First-principles data

Al9NbTi2(001) slab (Immm, orthorhombic), 11.5 Å slab by r2SCAN+rVV10+SOC => near-Fermi-level density of states (DOS, window half-width ≈ 0.2 eV) 0.524 states/eV per atom
CoNiAs (P-62m), neutral Co vacancy, 27-atom cell, from the pure elements by SevenNet-0 (machine-learned potential) (remark: doubtful: it relaxed to a cell whose proportions differ from the given one's by over 8%) => formation energy E_f -0.09 eV
N2S3Cl2 (thiodithiazyl dichloride), As-for-S substitution (AsS) (site 3 of 3) in a sheet, 1 of 15 replaced by PBEsol (remark: doubtful) => E_vac − E_CBM 4.98 eV
Ni2LiCo6Zr6 (Immm, orthorhombic) by SOGGA => near-Fermi-level density of states (DOS, window half-width ≈ 0.4 eV) 1.026 states/eV per atom
Cu10MoV (C2/m, monoclinic) by vdW-DF-C09 => net magnetization 0.15 Bohr magnetons per atom
CrSrBaO4(010) slab (P2_1/m, monoclinic), 14.4 Å slab by r2SCAN => surface energy per unit area 0.59 J/m²
ordered TiSbTe0.25Se0.75 (C2, monoclinic) by PET-MAD-S 1.6 (machine-learned potential) => frequency of the highest optical mode at Γ in the computed cell 281.4 1/cm, enthalpy of mixing ΔH_mix from the Immm end members TiSbTe and TiSbSe 10.44 meV/atom
InZr3N2 (P6_3/mmc, hexagonal), O-for-N substitution (ON), 1 of 12 replaced by HSE06 => substitutional energy -1.42 eV
Ru2MoNb3, (010)-oriented film, slab thickness ca. 13 Å, Miller indices {110} referred to the underlying cubic lattice by PBEsol => E_vac − EF 4.53 eV
InSiTe3 (P-31m), Ru substituting for In, 1 in 6 by PBEsol (remark: doubtful) => net spin magnetic moment per cell 0.000 μ_B, maximum local spin moment 0.000 μ_B
ordered Hf1.5Zr0.5Fe2Cu (P1, triclinic) by LDA (remark: doubtful: it includes the strain energy of another functional's geometry) => enthalpy of mixing ΔH_mix from the C2/c end members Zr2Fe2Cu and Hf2Fe2Cu 0.963 meV/atom
Pt6CrHf (P4/mmm, tetragonal), Y-for-Hf substitution (YHf), 1 of 4 replaced by r2SCAN => near-Fermi-level density of states (DOS, window half-width ≈ 0.4 eV) 0.846 states/eV per atom, spin polarization ratio near the Fermi energy 41.95 %, net spin magnetic moment per cell 12.39 μ_B, maximum local spin moment 3.360 μ_B
ScBiTe3, neutral Sc vacancy in a sheet, 35-atom cell, from the pure elements by r2SCAN => formation energy E_f 5.59 eV
Pt, (111) film, about 9 Å thick, with Co for the outermost Pt by HSE06 (remark: doubtful: the cells may be in different spin or electronic states, so their differences needn't come from the stated change) => net magnetization 1.25 Bohr magnetons per atom
Zr2Sb (I4/mmm, tetragonal) by r2SCAN+SOC => near-Fermi-level density of states (DOS, window half-width ≈ 0.4 eV) 0.642 states/eV per atom
Ga2AlMnCo4 (P4/mmm, tetragonal) by r2SCAN => density 8.251 g cm⁻³, ⟨dNN⟩ 2.460 Å, average distance from Mn to its 8 nearest neighbors 2.469 Å, average distance from Al to its 8 nearest neighbors 2.457 Å